ZnHfN2 in P3m1 by r2SCAN → electron polaron effective mass 1.6 m0
KPb2Br5 in I4/mcm by r²SCAN+rVV10 and r²SCAN → electron polaron effective mass 1.9 m0
TiSnO3 in P2_1/m by r²SCAN+rVV10 and r²SCAN → electron polaron effective mass 14 m0, polaron-renormalized hole effective mass 2.7 m0
SrCa2BiN in P4/mmm by r²SCAN+rVV10 and r²SCAN → electron polaron effective mass 0.20 m0
BaVN2 in Cmce by r2SCAN → electron polaron effective mass 2.8 m0
ZnTiTeO6 in P-31c by r2SCAN → electron polaron effective mass 2.2 m0
triclinic bismuth orthoniobate by r2SCAN → electron polaron effective mass 3.0 m0
tetragonal yttrium(III) phosphate by r2SCAN → electron polaron effective mass 4.6 m0
Bi6WO12 in R-3 by r2SCAN → electron polaron effective mass 1.7 m0
CsCd4As3 in P4/mmm by r²SCAN+rVV10 and r²SCAN → electron polaron effective mass 0.085 m0, polaron-renormalized hole effective mass 0.36 m0
SrAlGeH in P3m1 by r2SCAN → electron polaron effective mass 0.35 m0, polaron-renormalized hole effective mass 0.68 m0
Li2O2 in C2/m by r2SCAN → electron polaron effective mass 3.6 m0
Au2(Se2O5)(SeO3)2 in C2/c by r2SCAN → electron polaron effective mass 3.4 m0
Sr3P3N7 in P2/c by r2SCAN → electron polaron effective mass 3.4 m0
K2C4O2S2·2H2O in P21/c by r²SCAN+rVV10 and r²SCAN → electron polaron effective mass 1.8 m0
ScTaSi2O8 in I-4m2 by r2SCAN → electron polaron effective mass 6.5 m0, polaron-renormalized hole effective mass 7.8 m0
orthorhombic GeS2 in Fdd2 by r²SCAN+rVV10 and r²SCAN → electron polaron effective mass 2.3 m0, polaron-renormalized hole effective mass 12 m0
wolframite-type gallium orthotantalate by r2SCAN → electron polaron effective mass 1.7 m0
weberite-type Ho3TaO7 by r2SCAN → electron polaron effective mass 3.9 m0
Bi2OS2 in P4/nmm by r²SCAN+rVV10 and r²SCAN → electron polaron effective mass 0.31 m0
orthorhombic holmium orthoaluminate by r2SCAN → electron polaron effective mass 3.8 m0
LiNbO3-type magnesium titanium trioxide by r2SCAN → electron polaron effective mass 9.7 m0
ordered Cd0.5Zn0.5O in P-4m2 by r2SCAN → electron polaron effective mass 0.12 m0, polaron-renormalized hole effective mass 1.7 m0
SrMgGe in Pnma by r2SCAN → electron polaron effective mass 0.32 m0
KBiW2O8 (potassium bismuth double tungstate) in C2/c by r2SCAN → electron polaron effective mass 5.3 m0
TmAgSe2 in P2_12_12_1 by r2SCAN → electron polaron effective mass 1.3 m0
Pb2(SO4)F2 (lead fluoride sulfate) in C2/c by r2SCAN → electron polaron effective mass 3.0 m0
alpha-hydrogen iodate by r²SCAN+rVV10 and r²SCAN → electron polaron effective mass 3.3 m0, polaron-renormalized hole effective mass 6.8 m0
Ba3(PO4)2 in R-3m by r2SCAN → electron polaron effective mass 4.7 m0
SrS2O6 (strontium dithionate) in R3 by r²SCAN+rVV10 and r²SCAN → electron polaron effective mass 2.5 m0
SrCaTiO4 in I4mm by r2SCAN → electron polaron effective mass 2.0 m0, polaron-renormalized hole effective mass 5.5 m0
SbB2O4F in P32 by r2SCAN → electron polaron effective mass 11 m0